Calculated properties

## orthorhombic BiCa2O7Sb in Imma
GGA-PBEsol results
remark: doubtful
hole mass (harmonic mean over directions): 1.825 m_e